Calculated properties

| formula | functional | remark | work of separation (W_sep) [J/m2] |
|---|---|---|---|
| the Σ13 (001) twist grain boundary in fcc Ir | r²SCAN | not checked against measurements | 4.94 |